Computed values

Calculations on Hg3(BO3)Cl (R3m) with hybrid DFT (HSE06) yield a calculated E_gap of 3.03 eV.
With hybrid DFT (HSE06), we obtain for Na5S2Br (P3m1) a calculated min. direct gap of 3.07 eV.